crystal; case; functional; remark; Fermi level above the amorphous InGaZnO4 VBM at which charge states +3 and +2 have equal formation energy [eV]
V_O complex with 2 N replacing 2 neighboring O, near the a-Al2O3/a-InGaZnO4 interface; z = 1.5 Å into amorphous InGaZnO4, with z = 0 at interface 1; TASK; "one site in one model; the glass itself may hold the carrier; the same calculation in HSE06 missed its lab check"; 0.38
an O vacancy with added N near the interface of amorphous SiO2 on amorphous InGaZnO4; 1.3 Å into the amorphous InGaZnO4 from interface 1; HSE06; "one site in one model; a metastable level; the glass itself may hold the carrier; the passivant doesn't stay bonded at the defect; includes a wider rearrangement of the stack; this method missed its lab check"; 1.83